DFT results

layered hexagonal (held flat) GaN with Dy on 8.33% of the cation sites, stress-free, one quasi-random Ga44Dy4N48 cell by r2SCAN (remark: not checked against measurements) -> lattice constant a 3.364 Å, unit-cell edge c 4.762 Å
Zn/Hf co-substituted wurtzite AlN with cation-site fractions of 16.7% Zn and 16.7% Hf, stress-free, one quasi-random Al32Zn8Hf8N48 cell by PBEsol (remark: not checked against measurements) -> lattice constant a 3.219 Å, unit-cell edge c 5.054 Å